We ran ωB97X-D3(BJ) on gaseous GeCl4(NHMe2)⁻ (doublet, anion of: tetrachloro(dimethylamine)germanium) and found that its shortest Ge-Cl distance (center to ligand) is 2.224 Å, its longest Ge-Cl distance (center to ligand) is 2.430 Å, its Ge-N distance is 2.433 Å, its smallest Cl-Ge-Cl angle is 97 degrees, its largest Cl-Ge-Cl angle is 156 degrees and its smallest Cl-Ge-N angle is 79 degrees. When gaseous GeCl3I⁺ (doublet, cation of: trichloroiodogermane) is calculated with ωB97X-D3(BJ), the shortest Ge-Cl distance (center to ligand) is 2.070 Å, the longest Ge-Cl distance (center to ligand) is 2.088 Å, the Ge-I distance is 2.626 Å, the smallest Cl-Ge-Cl angle is 115 degrees, the largest Cl-Ge-Cl angle is 116 degrees and the smallest Cl-Ge-I angle is 93 degrees.